First-principles data

We ran r2SCAN+U on monoclinic Mn4NiO8 [C2/m] and found that its shear modulus μ is 62 GPa and its Young's modulus (Y) is 153 GPa. When triclinic Tl2Sb2TeSeS2 [P-1] is calculated with vdW-DF-cx, the volume per atom is 28.9 Å3/atom. We ran r2SCAN meta-GGA on a (109) slab of tetragonal Zn2Y7H10 [I4/mmm] and found that its surface formation energy is 1.05 J/m². We ran r2SCAN+rVV10 on monoclinic Ta2PdO7 [C2/c] and found that its ρ is 8.49 g/cc, its decomposition energy (negative if stable) is 31 meV atom⁻¹ and its cohesive energy of the solid is 6.42 eV per atom. We ran r2SCAN+U on orthorhombic CrO [Cccm] and found that its formation energy from the elements is -1.90 eV per atom. When tetragonal ZnRb5GeBr3 [P4/mmm] is calculated with r2SCAN meta-GGA, the ρ is 3.13 g/cc, the decomposition energy (negative if stable) is 76 meV atom⁻¹, the cohesive energy of the solid is 2.50 eV per atom and the Fermi-level density of states is 0.13 per eV per atom. When tetragonal AgBF5 [P4/n] is calculated with r2SCAN+rVV10, the formation energy from the elements is -2.34 eV per atom. We ran r2SCAN meta-GGA on a (131) slab of orthorhombic CoW2TiB3 [Cmcm] (spin-unpolarized) and found that its surface formation energy is 3.57 J/m². We ran r2SCAN meta-GGA on Cu5C2S [P3] and found that its volume per atom is 12.6 Å3/atom. We ran r2SCAN meta-GGA on a (103) slab of tetragonal RhCo2 [I4/mmm] and found that its vacuum work function is 4.83 eV. When Ti2WO6 [Pbcn] is calculated with r2SCAN+U, the theoretical minimum direct band gap is 1.57 eV. When ScSbSe2 [Pmc21] (no spin) is calculated with r2SCAN+rVV10, the volume per atom is 27.5 Å3/atom. We ran r2SCAN+U on Cu2GeSiO6 [Pmmn] and found that its largest atom-resolved magnetic moment is 0.73 μB, its magnetisation μ0M is 0.00 T and its energy of the lowest non-ferromagnetic order relative to the ferromagnetic state is -7 meV per magnetic atom. We ran r2SCAN meta-GGA on monoclinic Ag3Mg3Sc4 [P2_1/m] and found that its ρ is 4.61 g/cc, its decomposition energy (negative if stable) is -11 meV atom⁻¹, its cohesive energy of the solid is 3.17 eV per atom and its Fermi-level density of states is 0.77 per eV per atom. We ran r2SCAN+U on monoclinic Co3F10 [P2_1] and found that its largest atom-resolved magnetic moment is 3.27 μB, its magnetisation μ0M is 0.00 T and its energy of the lowest non-ferromagnetic order relative to the ferromagnetic state is -129 meV per magnetic atom. When AgCuPO4 [P-1] is calculated with r2SCAN+rVV10, the net spin moment is 0.00 Bohr magnetons per atom. When hexagonal SrO2 [P6_3/mmc] is calculated with r2SCAN meta-GGA, the net spin moment is 0.00 Bohr magnetons per atom. We ran r2SCAN meta-GGA on rhombohedral PtRh4Mn5 [R-3m] and found that its net spin moment is 0.00 Bohr magnetons per atom. We ran r2SCAN+rVV10 on KNaMoO2F4 [P4/nmm] and found that its volume per atom is 15.9 Å3/atom. When monoclinic PAt3O4 [P2/c] is calculated with r2SCAN+rVV10, the volume per atom is 22.8 Å3/atom. When rhombohedral Ni3ZnO4 [R-3m] is calculated with r2SCAN+U, the largest atom-resolved magnetic moment is 1.67 μB, the magnetisation μ0M is 0.00 T and the energy of the lowest non-ferromagnetic order relative to the ferromagnetic state is -75 meV per magnetic atom. When tetragonal La2Ca9O9 [I4/mmm] is calculated with r2SCAN meta-GGA, the shear modulus μ is 58 GPa and the Young's modulus (Y) is 141 GPa. When TcO3 [P6/mmm] is calculated with PBEsol+DMFT at 600 K, the magnetic-ion PDOS normalized to the total DOS at the poorer DMFT gap edge (0 when the gap is absent or determined by a wide band) is 0.00 %. We ran HSE06 hybrid DFT on rhombohedral AlMn2Zn2BiTe4 [R3m] and found that its theoretical band gap Eg is 1.40 eV.